transition-state theory on optB88-vdW//r2SCAN+rVV10 predicts that the reaction O-[C3H9Si]* + AlCl3 → O-AlCl2* + [C3H9Si]Cl at a full inhibitor layer of (dimethylamino)trimethylsilane (bound by SiMe3(NMe2) + H* → SiC3H9* + C2H7N; 0.7 per nm²) on methylated amorphous SiO2 (a model of SiOCH), with 2.8 Si-CH3 and 1.4 OH per nm² (1.45 nm² cell, gas at 10 Pa) (remark: not checked against measurements; one patch of a glass that a learned potential made; the slab may have a lower form; with estimated vibrations) has a Arrhenius activation energy of the reaction from the adsorbed state (250 °C) of 1.28 eV, a log10 of the rate constant of the reaction from the adsorbed state in s⁻¹ (250 °C) of 0.7, a log10 of the reverse rate constant in s⁻¹ (250 °C) of 1.4, a Arrhenius activation energy of desorption of the gaseous product (250 °C) of 1.16 eV, a log10 of the rate constant of desorption of the gaseous product in s⁻¹ (250 °C) of 8.1 and a log10 of the reaction probability per collision (250 °C) of -6.2.